When Hf substituting for Ti in BaTi2As2O [P4/mmm] (1 in 8) is calculated with GGA-PBEsol, the substitutional energy is -0.04 eV.

We ran GGA-PBEsol on In substituting for Si (site 3 of 4) in Si6C5Ge [Pmm2] (1 in 24) and found that its substitutional energy is 2.41 eV.

We ran PET-MAD-S 1.6 (machine-learned potential) on Cd at the Al position (site 3 of 3) in Al₆TaTi [#65] (biaxial ε∥ = +1.5% on (001) ≡ {110}_tet, doping level 1/24) and found that its substitutional energy is 1.36 eV.

When Hf at the In position (site 2 of 2) in Al₂InP₃ [#8] (substituted fraction x = 1/6) is calculated with r²SCAN (remark: doubtful: it includes the strain energy of another functional's geometry), the substitutional energy is 0.36 eV.

When In at the Sn position (next to 4 Sn) in Ge₃SiSn₂ [#156] (substituted fraction x = 1/12) is calculated with GGA-PBE, the substitutional energy is -0.06 eV.

We ran PET-OMat-S (machine-learned potential) on In at the Pb position (next to 6 S) in Pb₃S₂Se [#164] (substituted fraction x = 1/12) and found that its substitutional energy is 0.51 eV.

We ran SevenNet-0 (machine-learned potential) on P at the Ge position in CGe₂Si [#115] (substituted fraction x = 1/16) (remark: doubtful: it relaxed to a cell whose proportions differ from the given one's by over 8%) and found that its substitutional energy is -0.40 eV.

We ran r²SCAN on P at the Se position in MoSSe [#187] (substituted fraction x = 1/8) (remark: doubtful: it includes the strain energy of another functional's geometry) and found that its substitutional energy is 1.42 eV.